Computed values

amorphous HfO2 with 6.7 OH groups/nm², surface Hf atom (bonded to 7 O; 2.6 Å below the adsorbate-free surface's top heavy atom) beside intact adsorbed HfCp(NMe2)3, coverage 0.84 per nm²; r2SCAN on r2SCAN+rVV10 geometries (remark: one small patch, and a learned potential made the glass; at best metastable, as a reacted form is lower; a bond of the surface opens); Hf Bader charge (ground state): 2.65 e; q_Bader(Hf) with the core hole (hole charge included): 2.80 e
silver (Ag) (Fm-3m), substitutional Hf on the Ag site at the maximum of the generalized stacking fault energy (GSFE) curve for 1/6[11-2] slip on the (111) plane; r2SCAN meta-GGA; Bader charge of Hf at the site nearest the fault plane: 1.64 e; d_min(Hf–X) at the site nearest the fault plane, X = any neighboring atom: 2.856 Å; Q_Bader(Hf), far from the fault: 1.64 e; shortest bond length of Hf in the bulk-like region away from the fault: 2.91 Å; relaxation volume Ω_rel in the bulk-like region distant from the fault: 3.3 Å^3
bare β-Si3N4(0001), Hf atom (in Cl3Hf; bonded to 3 Cl, and to 3 N of the surface) of the adsorbed product of the step HfCl4 → HfCl3* + Cl*, coverage 0.67 per nm²; r2SCAN on r2SCAN+rVV10 geometries (remark: the surface is metastable, as it has a lower form; the product may have lower forms); Hf Bader charge (ground state): 2.38 e
orthorhombic-phase Hf0.5Zr0.5O2 layer contacted on both sides by tungsten (001), Hf atom (bonded to 6 O at 2.07 to 2.21 Å and 1 W at 3.67 Å; 2.5 Å into the orthorhombic Hf0.5Zr0.5O2 from the electrode's outer plane that the polarization points towards) in a stack; r2SCAN meta-GGA (remark: one small model of the interface); Hf Bader charge (ground state): 2.59 e; number of screening electrons drawn onto the core-hole atom in states within roughly 1 eV of the Fermi energy: 0.65
metal-insulator-metal stack (amorphous HfO2, TiN(001) electrodes, O excess of 5.2 atoms/nm²), Hf atom (bonded to 7 O at 2.04 to 2.35 Å; 2.8 Å from the defect's centre; 3.5 Å into the amorphous HfO2 from the electrode's outer plane) at H on O's site (2.6 Å into the amorphous HfO2 from the electrode's outer plane) in a stack; r2SCAN meta-GGA (remark: one small model of the interface; the stack has a lower, rebuilt form; atoms move off their sites); Hf Bader charge (ground state): 2.72 e; number of screening electrons drawn onto the core-hole atom in states within roughly 1 eV of the Fermi energy: 0.38
clean Si(100)-p(2×2) with buckled dimers, Hf atom (in C9H24HfN3; bonded to 3 N, and to Si of the surface) of the adsorbed product of the step Hf(NEtMe)4 → Hf(NEtMe)3* + NEtMe*, coverage 0.85 per nm²; r2SCAN on r2SCAN+rVV10 geometries (remark: the product may have lower forms); Hf Bader charge (ground state): 2.09 e
SiO2(101) (α-cristobalite, OSiMe3: 2.4 nm⁻², OH: 2.4 nm⁻²), Hf atom (bonded to 4 Br, and to O of the surface) of intact adsorbed HfBr4, coverage 0.61 per nm²; r2SCAN on r2SCAN+rVV10 geometries (remark: one of several forms of this termination); Hf Bader charge (ground state): 2.24 e; q_Bader(Hf) with the core hole (hole charge included): 2.14 e; increase in the adsorbate's Bader electron population with the core hole (an overestimate of the charge transfer): 0.20
single Hf atom on freestanding 1T-ZrS2 monolayer with two S vacancies at nearest sites on opposite faces, where it lands; r2SCAN+rVV10; net Bader charge of Hf: 1.24 e; local magnetic moment on the Hf atom from Hirshfeld partitioning: 0.09 μB; total magnetic moment: 2 μB; nearest-neighbor Hf–S distance: 2.38 Å; nearest-neighbor Hf–Zr distance: 3.01 Å